DFT results

We ran GGA-PBEsol on Y₂Zn₃Si in P3m1, no. 156 and found that its intrinsic (phonon-limited) resistivity along the easy transport direction at room temperature is 31.71 μΩ·cm, its electrical resistivity anisotropy ratio (max/min) is 10.17, its phonon-limited electrical resistivity at 77 K from the Ziman formula is 7.40 μΩ·cm, its temperature coefficient of resistivity (TCR) due to electron-phonon scattering at room temperature is 0.36 % per K, its Drude relaxation time at room temperature is 12.5 fs and its unscreened plasma energy ħω_p calculated with the PBEsol functional is 2.94 eV. In experiments on BaI2·2H2O (C2/c), the formation enthalpy is -1218 kJ/mol for BaI2(H2O)2, or -1.403 eV/atom (monoclinic, 298 K). When BaI₂·2H₂O in C2/c, no. 15 is calculated with r²SCAN, the formation energy is -1.4 eV atom⁻¹.